Relaxed structures from a DFT study of Ga on Si's site at the perfect screw dislocation in SiC (F-43m)

They can include metastable forms and reference structures, such as a clean host or a free molecule. Learned potentials proposed many of the starting structures, and made any amorphous part.

The defect in the dipole's cell (C288GaSi287, charge +1), relaxed in r2SCAN:
576
Lattice="16.3671 -15.1168 1.5399 15.8743 15.1168 -1.5401 0 0 12.3218" pbc="T T T"
Si 23.153 7.873 -0.757
C 10.638 7.19 -0.559
C 21.359 7.274 -0.606
Si 10.64 5.305 -0.511
Si 12.42 7.83 -0.459
Si 19.549 10.428 -0.466
C 14.233 4.708 -0.377
C 19.576 4.761 -0.44
Si 16.004 5.361 -0.373
C 15.998 7.246 -0.409
Si 17.775 7.896 -0.441
C 12.416 9.715 -0.431
C 17.769 9.782 -0.401
Si 14.19 10.366 -0.364
Si 14.257 2.823 -0.265
C 14.171 12.251 -0.253
Si 15.936 12.911 -0.224
Si 17.862 0.339 -0.02
Si 31.37 0.307 0.004
C 15.881 14.796 -0.027
C 10.923 -0.393 0.052
C 21.453 -0.283 0.058
Si 4.426 0.369 0.067
C 19.779 -2.808 0.326
Si 10.876 -2.281 0.298
C 4.376 2.249 0.297
Si 27.699 2.781 0.316
Si 21.563 -2.187 0.409
C 25.912 2.114 0.402
C 9.128 -2.991 0.522
Si 6.148 2.868 0.505
Si 9.095 -4.818 0.598
C 6.143 4.755 0.586
C 23.4 -5.36 0.672
Si 24.064 5.354 0.682
C 24.063 7.236 0.728
C 7.284 -5.363 0.834
Si 7.937 5.339 0.821
C 7.941 7.23 0.778
Si 25.202 -4.787 0.888
C 25.204 -2.911 0.921
C 22.255 4.789 0.895
Si 9.732 7.834 0.939
Si 22.235 2.934 0.992
Si 20.46 7.912 0.977
C 20.46 9.799 1.026
Si 5.423 -2.135 1.141
C 8.272 -0.463 1.121
C 9.805 2.143 1.079
C 11.551 4.683 1.072
Si 13.328 5.327 1.138
Si 18.677 5.39 1.11
C 13.321 7.213 1.098
C 18.677 7.273 1.08
Si 15.098 7.862 1.131
Si 11.511 10.346 1.095
C 3.651 -2.798 1.197
Si 26.98 -2.268 1.188
C 20.481 2.247 1.223
Si 11.574 2.795 1.184
C 16.905 4.738 1.175
C 15.089 9.748 1.166
Si 16.864 10.399 1.166
C 15.16 2.193 1.313
Si 16.919 2.852 1.289
C 16.838 12.284 1.279
C 26.974 -0.386 1.4
Si 1.755 0.34 1.548
Si 9.947 0.266 1.466
Si 15.218 0.307 1.521
Si 28.712 0.274 1.513
Si 20.482 0.361 1.516
C 13.471 -0.352 1.564
C 5.321 -0.256 1.575
C 18.749 -0.296 1.553
C 15.42 -12.922 1.741
Si 17.183 -12.266 1.768
C 17.082 -2.837 1.778
Si 13.517 -2.237 1.753
Si 18.847 -2.186 1.803
C 28.614 2.159 1.796
Si 3.477 2.875 1.84
C 17.157 -10.38 1.877
Si 13.579 -9.794 1.911
Si 18.932 -9.736 1.941
Si 15.346 -7.259 1.92
C 15.334 -5.372 1.885
Si 17.109 -4.725 1.889
C 11.754 -2.889 1.854
C 11.795 -10.442 1.973
C 13.567 -7.906 1.952
C 18.924 -7.85 1.97
C 20.699 -5.328 2.024
Si 11.764 -4.772 1.958
Si 8.182 -2.249 2.009
Si 9.986 -7.283 2.116
Si 20.705 -7.216 2.069
C 9.985 -5.407 2.118
C 22.485 -2.815 2.05
Si 7 0.444 2.107
C 7.054 2.308 2.098
Si 24.969 2.824 2.081
C 24.985 4.713 2.146
Si 22.488 -4.713 2.15
Si 23.156 7.885 2.324
Si 6.378 -4.694 2.438
Si 24.293 -2.272 2.404
C 8.858 4.698 2.433
C 26.095 -5.394 2.479
C 6.387 -2.794 2.535
C 24.473 -0.486 2.478
C 23.161 2.416 2.472
Si 8.859 2.804 2.498
Si 21.354 5.411 2.486
C 10.636 7.207 2.516
C 21.361 7.286 2.481
C 19.577 4.768 2.641
Si 10.644 5.316 2.566
Si 12.419 7.839 2.618
Si 17.775 7.893 2.638
C 12.411 9.725 2.645
Si 19.549 10.422 2.614
C 27.86 -2.886 2.741
C 14.23 4.703 2.703
Si 16.003 5.357 2.707
C 15.998 7.242 2.67
C 17.769 9.777 2.678
Si 14.188 10.37 2.713
Si 2.729 -2.175 2.803
Si 29.63 -2.237 2.842
Ga 22.994 0.517 2.793
C 12.48 2.159 2.787
C 17.82 2.225 2.85
Si 14.25 2.815 2.816
Si 19.576 2.888 2.755
C 14.163 12.256 2.823
Si 15.93 12.911 2.855
C 29.582 -0.352 3.039
Si 26.049 0.259 2.987
C 10.732 -0.376 3.138
C 2.633 -0.293 3.054
C 16.12 -0.324 3.09
C 21.295 -0.319 3.117
Si 12.532 0.278 3.052
Si 17.857 0.338 3.058
Si 31.341 0.306 3.083
Si 4.368 0.36 3.139
C 15.868 14.797 3.053
C 18.078 -12.891 3.288
Si 14.51 -12.299 3.314
C 14.418 -2.867 3.309
Si 16.178 -2.211 3.282
C 14.48 -10.412 3.427
Si 16.256 -9.763 3.425
Si 14.438 -4.753 3.418
C 19.757 -2.823 3.409
Si 10.834 -2.252 3.379
C 4.373 2.25 3.378
Si 27.693 2.79 3.395
C 19.829 -10.357 3.489
C 16.243 -7.877 3.461
Si 12.672 -7.283 3.51
Si 18.022 -7.233 3.493
C 12.666 -5.4 3.483
C 18.009 -5.347 3.456
Si 19.786 -4.708 3.521
Si 21.527 -2.166 3.471
C 25.91 2.134 3.482
Si 10.898 -9.8 3.558
Si 21.609 -9.727 3.631
C 10.892 -7.92 3.61
C 21.608 -7.843 3.643
C 9.046 -2.819 3.599
Si 6.137 2.923 3.596
Si 9.066 -4.741 3.675
C 6.139 4.784 3.673
Si 23.399 -7.242 3.803
C 23.397 -5.35 3.755
Si 24.061 5.354 3.759
C 24.064 7.236 3.808
C 7.28 -5.343 3.917
Si 7.941 5.346 3.901
C 7.943 7.236 3.858
Si 25.191 -4.76 3.986
C 25.184 -2.879 4.047
Si 22.236 2.942 4.044
C 22.251 4.8 4.002
Si 9.734 7.839 4.019
C 11.546 4.673 4.149
Si 20.456 7.912 4.062
C 20.454 9.793 4.111
Si 5.425 -2.158 4.219
C 9.786 2.116 4.181
Si 13.326 5.323 4.216
Si 18.676 5.391 4.191
C 13.32 7.211 4.173
C 18.676 7.272 4.162
Si 15.098 7.862 4.209
C 15.091 9.748 4.242
Si 11.513 10.351 4.175
Si 16.867 10.4 4.243
C 3.652 -2.81 4.274
Si 26.957 -2.254 4.284
C 20.478 2.264 4.3
Si 11.564 2.78 4.27
C 16.905 4.737 4.256
C 15.16 2.192 4.392
Si 16.919 2.852 4.368
C 16.842 12.287 4.354
C 26.92 -0.372 4.532
C 13.471 -0.356 4.613
C 5.262 -0.292 4.631
Si 1.751 0.339 4.636
Si 15.216 0.305 4.585
Si 28.678 0.278 4.615
Si 6.982 0.417 4.622
Si 20.45 0.38 4.564
C 18.731 -0.292 4.653
Si 9.902 0.241 4.724
C 15.41 -12.924 4.821
Si 17.178 -12.269 4.847
Si 13.513 -2.241 4.822
C 11.75 -2.895 4.912
C 17.079 -2.835 4.863
Si 18.842 -2.182 4.882
C 28.607 2.163 4.878
Si 3.475 2.874 4.923
C 17.155 -10.382 4.956
Si 13.578 -9.792 4.992
Si 18.931 -9.737 5.022
C 13.567 -7.905 5.035
Si 15.346 -7.258 5.002
C 15.334 -5.371 4.969
Si 11.763 -4.777 5.026
Si 17.108 -4.724 4.97
C 11.796 -10.436 5.054
C 18.924 -7.85 5.05
Si 20.707 -7.217 5.149
C 20.699 -5.327 5.105
C 22.483 -2.803 5.138
Si 24.987 2.797 5.141
Si 9.985 -7.284 5.177
C 9.983 -5.407 5.167
Si 22.487 -4.705 5.231
C 7.044 2.239 5.156
C 24.971 4.689 5.226
Si 8.176 -2.3 5.266
Si 23.153 7.875 5.407
Si 6.368 -4.707 5.528
C 23.151 2.286 5.536
C 8.849 4.689 5.51
C 26.096 -5.389 5.564
C 6.369 -2.821 5.638
Si 24.28 -2.275 5.57
C 8.266 -0.471 5.609
Si 8.839 2.796 5.575
Si 10.641 5.305 5.642
Si 21.35 5.415 5.57
C 10.639 7.191 5.588
C 21.357 7.285 5.569
C 19.575 4.771 5.726
Si 12.42 7.832 5.694
Si 17.776 7.896 5.719
C 12.418 9.719 5.718
Si 19.551 10.428 5.696
C 27.861 -2.88 5.825
Si 19.574 2.893 5.833
C 14.234 4.707 5.783
Si 16.005 5.36 5.787
C 15.999 7.245 5.75
C 17.77 9.782 5.758
Si 14.192 10.368 5.789
Si 2.735 -2.17 5.88
Si 29.63 -2.235 5.923
Si 22.996 0.508 5.914
C 12.499 2.162 5.868
C 17.819 2.228 5.934
Si 14.259 2.822 5.896
C 14.174 12.254 5.896
Si 15.938 12.912 5.929
C 24.391 -0.481 5.974
C 2.663 -0.287 6.136
C 29.573 -0.349 6.126
Si 12.617 0.278 6.131
Si 17.845 0.342 6.145
C 15.879 14.797 6.12
C 10.924 -0.394 6.214
C 16.102 -0.321 6.178
C 21.37 -0.261 6.169
Si 26.044 0.269 6.155
Si 31.335 0.307 6.164
Si 4.425 0.368 6.226
C 18.075 -12.892 6.368
Si 14.506 -12.299 6.394
C 14.408 -2.862 6.391
Si 16.171 -2.208 6.364
C 14.48 -10.412 6.507
Si 16.257 -9.762 6.505
C 16.246 -7.875 6.541
C 18.016 -5.339 6.536
Si 14.433 -4.75 6.498
C 19.771 -2.802 6.491
Si 10.877 -2.281 6.46
C 4.375 2.248 6.457
Si 27.703 2.796 6.477
C 19.828 -10.357 6.571
Si 10.892 -9.802 6.637
Si 12.667 -7.281 6.59
Si 18.025 -7.229 6.573
C 12.657 -5.395 6.564
Si 19.795 -4.699 6.601
Si 21.546 -2.159 6.559
C 25.918 2.143 6.571
Si 21.607 -9.722 6.721
C 10.881 -7.913 6.69
C 21.608 -7.84 6.727
C 9.129 -2.991 6.684
Si 6.148 2.866 6.665
C 6.143 4.752 6.746
C 23.404 -5.349 6.837
Si 9.096 -4.817 6.759
Si 24.068 5.344 6.84
Si 23.402 -7.244 6.884
C 7.944 7.222 6.937
C 24.065 7.228 6.891
C 7.285 -5.361 6.998
Si 7.937 5.334 6.98
Si 25.203 -4.774 7.085
Si 22.23 2.928 7.133
C 22.261 4.778 7.07
Si 9.742 7.81 7.094
Si 20.459 7.915 7.144
C 25.201 -2.888 7.174
C 9.805 2.142 7.239
C 11.551 4.681 7.228
C 18.676 7.276 7.245
C 20.459 9.801 7.192
Si 5.424 -2.136 7.301
C 8.273 -0.464 7.283
Si 11.574 2.794 7.342
C 16.905 4.74 7.339
Si 13.328 5.327 7.296
Si 18.675 5.394 7.274
C 13.321 7.213 7.253
Si 15.097 7.863 7.289
C 15.091 9.748 7.322
Si 11.526 10.332 7.252
Si 16.865 10.4 7.324
C 3.652 -2.799 7.356
Si 26.974 -2.263 7.379
C 20.481 2.266 7.386
C 16.84 12.285 7.435
C 15.161 2.195 7.478
Si 16.921 2.856 7.453
Si 9.948 0.265 7.627
C 13.472 -0.351 7.73
C 26.924 -0.375 7.658
C 5.322 -0.257 7.733
C 18.762 -0.289 7.728
Si 1.754 0.34 7.701
Si 15.219 0.309 7.69
Si 28.693 0.28 7.714
Si 20.479 0.391 7.65
C 15.408 -12.923 7.901
Si 17.177 -12.268 7.927
C 17.084 -2.832 7.941
Si 13.517 -2.237 7.916
C 17.155 -10.38 8.037
C 15.336 -5.369 8.047
Si 17.11 -4.721 8.049
C 11.755 -2.89 8.017
Si 18.848 -2.179 7.964
C 28.612 2.166 7.962
Si 3.476 2.874 7.999
C 11.797 -10.434 8.134
Si 13.581 -9.79 8.072
Si 18.931 -9.736 8.102
C 13.568 -7.904 8.113
C 18.926 -7.847 8.131
Si 15.347 -7.257 8.08
Si 11.764 -4.774 8.119
Si 20.709 -7.212 8.23
C 20.707 -5.318 8.186
C 22.51 -2.79 8.228
Si 8.182 -2.25 8.17
Si 25.017 2.799 8.223
Si 9.986 -7.287 8.276
C 9.985 -5.409 8.279
Si 22.501 -4.708 8.315
Si 7 0.443 8.266
C 7.054 2.306 8.258
C 24.979 4.685 8.31
Si 23.157 7.879 8.485
C 26.118 -5.436 8.634
Si 6.377 -4.693 8.601
C 23.189 2.247 8.579
C 8.858 4.692 8.593
Si 21.357 5.398 8.65
C 21.363 7.275 8.647
C 6.387 -2.794 8.697
Si 24.322 -2.288 8.723
Si 8.859 2.801 8.658
Si 10.646 5.305 8.726
C 10.642 7.188 8.676
C 19.579 4.768 8.807
C 15.995 7.244 8.832
Si 12.422 7.829 8.778
Si 17.772 7.895 8.801
C 12.42 9.714 8.804
C 17.767 9.779 8.84
Si 19.546 10.424 8.776
C 27.892 -2.899 8.897
Si 23.082 0.453 8.906
C 12.479 2.16 8.949
Si 19.579 2.893 8.922
C 14.228 4.704 8.864
Si 16 5.359 8.869
Si 14.194 10.366 8.873
Si 2.731 -2.174 8.961
Si 29.654 -2.239 8.998
C 17.827 2.229 9.016
Si 14.249 2.817 8.978
C 14.178 12.252 8.981
Si 15.941 12.912 9.014
C 29.621 -0.352 9.194
C 2.635 -0.292 9.208
C 21.44 -0.263 9.246
Si 12.53 0.279 9.215
Si 17.876 0.345 9.23
Si 31.366 0.308 9.237
C 15.89 14.798 9.208
C 10.731 -0.377 9.299
C 16.135 -0.32 9.259
Si 26.118 0.268 9.292
Si 4.369 0.36 9.297
C 18.077 -12.891 9.446
Si 16.183 -2.208 9.447
Si 14.512 -12.297 9.477
C 14.421 -2.865 9.472
Si 10.834 -2.253 9.54
C 4.373 2.249 9.538
C 14.481 -10.41 9.588
C 19.828 -10.359 9.649
Si 16.258 -9.761 9.586
C 16.246 -7.873 9.622
C 12.666 -5.401 9.645
C 18.016 -5.338 9.616
Si 14.439 -4.751 9.579
C 19.774 -2.803 9.569
Si 21.549 -2.175 9.646
C 24.44 -0.483 9.63
Si 27.716 2.8 9.566
Si 10.9 -9.807 9.72
Si 12.672 -7.284 9.671
Si 18.025 -7.229 9.654
Si 19.796 -4.701 9.682
C 25.937 2.144 9.661
Si 21.608 -9.731 9.791
C 10.889 -7.927 9.771
C 21.607 -7.848 9.802
Si 9.065 -4.743 9.836
C 9.046 -2.822 9.76
Si 6.137 2.921 9.756
C 6.138 4.78 9.833
C 23.408 -5.369 9.914
Si 24.07 5.34 9.919
Si 23.401 -7.257 9.962
C 7.944 7.224 10.019
C 24.063 7.225 9.967
C 7.28 -5.348 10.078
Si 25.227 -4.841 10.144
C 22.272 4.743 10.143
Si 7.941 5.339 10.062
C 25.261 -3.007 10.209
Si 22.246 2.876 10.238
Si 9.743 7.81 10.184
Si 20.454 7.91 10.22
C 9.785 2.115 10.342
C 11.544 4.672 10.315
C 13.318 7.21 10.338
C 18.673 7.272 10.323
C 20.452 9.792 10.271
Si 11.525 10.327 10.339
C 3.649 -2.808 10.436
Si 27.017 -2.292 10.447
Si 5.424 -2.157 10.38
Si 11.563 2.78 10.433
C 16.903 4.739 10.418
Si 13.324 5.323 10.379
Si 18.673 5.39 10.354
Si 15.096 7.862 10.373
C 15.09 9.748 10.407
Si 16.865 10.401 10.407
C 20.49 2.251 10.467
Si 16.919 2.855 10.531
C 16.842 12.288 10.519
C 15.16 2.194 10.552
C 27.065 -0.398 10.703
Si 15.218 0.307 10.747
Si 20.534 0.384 10.748
C 13.472 -0.354 10.774
C 5.26 -0.291 10.791
C 18.797 -0.29 10.814
Si 1.764 0.341 10.794
Si 28.765 0.275 10.783
Si 6.981 0.417 10.784
Si 9.9 0.24 10.885
C 15.418 -12.922 10.98
Si 17.183 -12.267 11.007
C 17.09 -2.83 11.024
Si 13.513 -2.24 10.983
C 28.629 2.161 11.042
C 17.157 -10.38 11.117
C 15.338 -5.368 11.13
Si 17.113 -4.721 11.132
C 11.75 -2.896 11.073
Si 18.857 -2.182 11.05
Si 3.478 2.875 11.084
C 11.803 -10.432 11.219
Si 13.584 -9.787 11.155
Si 18.932 -9.738 11.182
C 13.569 -7.901 11.196
C 18.924 -7.851 11.21
Si 15.349 -7.255 11.163
Si 11.762 -4.778 11.187
Si 9.984 -7.288 11.339
Si 20.706 -7.222 11.309
C 9.982 -5.41 11.328
C 20.7 -5.333 11.263
C 22.492 -2.832 11.288
C 24.424 -0.511 11.293
C 7.043 2.239 11.317
Si 24.995 2.806 11.318
Si 22.49 -4.73 11.389
Si 8.175 -2.301 11.427
C 24.975 4.692 11.392
Si 24.316 -2.35 11.632
C 26.116 -5.438 11.726
Si 6.366 -4.708 11.688
C 23.179 2.232 11.722
Si 8.838 2.796 11.738
C 8.849 4.689 11.674
Si 21.352 5.4 11.722
C 6.367 -2.822 11.798
C 8.264 -0.472 11.769
C 27.893 -2.908 11.986
Si 2.735 -2.168 12.044
C 12.497 2.163 12.03
Si 19.577 2.882 12.005
Si 29.654 -2.242 12.085
Si 23.133 0.431 12.147
C 17.82 2.224 12.091
Si 26.068 0.233 12.205
C 29.637 -0.356 12.284
C 2.664 -0.285 12.3
C 16.111 -0.321 12.329
Si 12.615 0.278 12.291
C 18.08 -12.89 12.528
Si 16.174 -2.208 12.524
Si 14.52 -12.295 12.558
C 14.41 -2.862 12.55
C 14.485 -10.409 12.669
C 19.829 -10.358 12.731
Si 16.26 -9.761 12.667
C 16.247 -7.874 12.702
Si 18.025 -7.231 12.735
C 12.657 -5.394 12.725
C 18.016 -5.341 12.696
Si 14.434 -4.749 12.659
Si 10.895 -9.801 12.803
Si 12.667 -7.28 12.752
Si 19.796 -4.705 12.762
Si 21.607 -9.724 12.882
C 10.881 -7.913 12.852
C 21.607 -7.843 12.887
Si 23.401 -7.25 13.044
